compound  space group  system  method  remark  result
monoclinic HfO$_{2}$  #14  S–S complex (S$_{\mathrm{O}}$–S$_{\mathrm{O}}$), charge +1, spin 1/2, on the O site with 3 Hf at a mean 2.08 Å and the O site with 3 Hf at a mean 2.08 Å, about C1 symmetry, nucleus: S with 4 Hf at 2.40 to 3.08 Å and 1 S at 2.54 Å, part of the defect, 2.54 Å from the atom with the most spin  PBEsol on HSE06 geometries  this charge is never the stable one  quadrupole coupling constant (QCC) eQV_zz/h for sulfur-33 -17.3 MHz; local spin population from Voronoi analysis 0.286 electrons
α-quartz SiO$_{2}$  -  N–S complex (N$_{\mathrm{O}}$–S$_{\mathrm{O}}$), charge 0, spin 1/2, about C1 symmetry, nucleus: S with 2 Si at 2.09 Å, part of the defect, 2.78 Å from the atom with the most spin  r²SCAN on HSE06 geometries  -  quadrupole coupling constant (QCC) eQV_zz/h for sulfur-33 -15.6 MHz; local spin population from Voronoi analysis 0.177 electrons
ZB GaAs  -  N–S complex (N$_{\mathrm{As}}$–S$_{\mathrm{As}}$), charge 0, spin 1/2, about Cs symmetry, nucleus: S with 4 Ga at 2.42 to 2.72 Å, part of the defect, 2.72 Å from the atom with the most spin  PBEsol on HSE06 geometries  this charge is never the stable one; probably depends on the cell's size  quadrupole coupling constant (QCC) eQV_zz/h for sulfur-33 6.73 MHz; local spin population from Voronoi analysis 0.042 electrons
beta-Ga2O3  C2/m  S on O's site next to S on O's site, charge +1, spin 1/2, on the O site with 3 Ga at a mean 1.91 Å and the O site with 3 Ga at a mean 1.91 Å, about Ci symmetry, nucleus: S with 3 Ga at 2.22 to 2.36 Å and 1 S at 2.44 Å, part of the defect and with the most spin, mean of 2 alike  DD-PBE0 on HSE06 geometries  this charge is never the stable one  quadrupole coupling constant (QCC) eQV_zz/h for sulfur-33 -20.0 MHz; local spin population from Voronoi analysis 0.370 electrons
wurtzite ZnO  #186  S incorporated on the O sublattice (S$_{\mathrm{O}}$), charge +1, spin 1/2, about C1 symmetry, nucleus: S with 4 Zn at 2.26 to 2.28 Å, part of the defect and with the most spin  DD-PBE0 on HSE06 geometries  this charge is never the stable one; not fully relaxed; probably depends on the cell's size; sensitive to the k-mesh  quadrupole coupling constant (QCC) eQV_zz/h for sulfur-33 -19.5 MHz; local spin population from Voronoi analysis 0.276 electrons
baddeleyite (ZrO$_{2}$)  -  S incorporated on the O sublattice (S$_{\mathrm{O}}$), charge -1, spin 1/2, on the O site with 3 Zr at a mean 2.09 Å, about C1 symmetry, nucleus: S with 4 Zr at 2.39 to 3.07 Å and 2 O at 2.69 to 2.72 Å, part of the defect, 2.42 Å from the atom with the most spin  DD-PBE0 on HSE06 geometries  -  quadrupole coupling constant (QCC) eQV_zz/h for sulfur-33 -7.30 MHz; local spin population from Voronoi analysis 0.013 electrons
alpha-GaN  -  S–vacancy complex (S$_{\mathrm{N}}$–Vac$_{\mathrm{N}}$), charge +1, spin 1/2, about C1 symmetry, nucleus: S with 4 Ga at 2.26 to 2.34 Å, part of the defect, 3.61 Å from the atom with the most spin  DD-PBE0 on HSE06 geometries  -  quadrupole coupling constant (QCC) eQV_zz/h for sulfur-33 -3.41 MHz; local spin population from Voronoi analysis 0.001 electrons
w-AlN  -  S–vacancy complex (S$_{\mathrm{N}}$–Vac$_{\mathrm{N}}$), charge -1, spin 1/2, about C1 symmetry, nucleus: S with 4 Al at 2.21 to 2.33 Å, part of the defect, 3.46 Å from the atom with the most spin  PBEsol on HSE06 geometries  the sign means little, as η is near 1  quadrupole coupling constant (QCC) eQV_zz/h for sulfur-33 -3.32 MHz
alpha-Ge  -  S–vacancy complex (S$_{\mathrm{Ge}}$–Vac$_{\mathrm{Ge}}$), at the measured lattice, charge -1, spin 1/2, about Cs symmetry, nucleus: S with 3 Ge at 2.41 Å, part of the defect, 3.84 Å from the atom with the most spin  r²SCAN on HSE06 geometries  probably depends on the cell's size; sensitive to the k-mesh  quadrupole coupling constant (QCC) eQV_zz/h for sulfur-33 24.0 MHz; local spin population from Voronoi analysis 0.006 electrons